DFT results

Compound  Space group  System  Theory  Remark  RPBE ΔE_ads(*N) [eV]
Ga8IrSc2  P4/mmm  (113) slab  RPBE  -  -0.17
Fe4Al3  P1  (01-3) surface  RPBE  -  -0.90
N4NbTi4  I4/m  (001) slab  RPBE  -  -2.26
As2Sc3  Pnma  (013) slab  RPBE  -  -2.81
Mo6Fe3NiN2  P21  (110) surface  RPBE  -  -1.46
Al2CoMg  Cmcm  (010) slab  RPBE  -  -0.54
Cu2ScSi2  I4/mmm  -  RPBE  +0.06 eV on another face  -0.52
Al4CaNi  Pmma  (001) slab  RPBE  -  -1.02
Fe5Al3B2  P4/mbm  (110) surface  RPBE  -  -1.49
Hf2Zr3In3  Immm  (001) surface  RPBE  -  -1.62
hcp Y  P63/mmc  (0001) surface  RPBE  -  -2.63
FeMnSn4  I422  (110) slab  RPBE  -  0.07
BCoNi  Fmmm  (113) slab  RPBE  -  -0.13
S7Tm5  C2/m  (001) slab  RPBE  -  -0.19
Rh4ScSi2  Pnma  (410) slab  RPBE  -  -0.14
perovskite KNiF3  Pm-3m  (310) surface  RPBE  relaxed again to a volume 11% larger than its try's  3.73